First-principles data

Crystal  Space group  Case  Method  Result
Ti2Nb4Mo8AlAg  C2/m  -0.8% uniaxial strain along [100]  DFT-HSE06  calculated E$_{g}$ 0.0 eV
Mn4GaTl  Cmmm  -  DFT-r2SCAN  calculated E$_{g}$ 0.0 eV
In$_{5}$AlAs$_{2}$P$_{4}$  P1  -  DFT-r2SCAN  hole effective mass (harmonic mean over directions) 0.217 m₀
AgPd$_{7}$Al$_{8}$  Cm  -  DFT-PBEsol  volume per atom 15 Å³/atom
TaTiNbMo$_{3}$  P2$_{1}$/m  -  DFT-PBEsol  mean density of states in a window of roughly ±0.4 eV centred on E$_{F}$ 0.940 states/eV per atom; relative energy E$_{rel}$ (reference: P2/m ordering) -3.235 meV atom⁻¹
Ru$_{3}$PtAl$_{4}$  R$\bar{3}$m  +1.5% biaxial strain in the (0001) plane  DFT-r2SCAN  strain along the (0001) plane normal -0.961 %
LaAuS$_{2}$  Pc  -  revM06  calculated smallest direct gap 4.338 eV
Al$_{3}$N$_{2}$As  I$\bar{4}$m2  -0.75% biaxial strain in the (001) plane  DFT-r2SCAN  mean density of states in a window of roughly ±0.2 eV centred on E$_{F}$ 0.060 states/eV per atom; strain energy E$_{s}$ 0.810 meV atom⁻¹; average in-plane stress (tensile positive) -1.078 GPa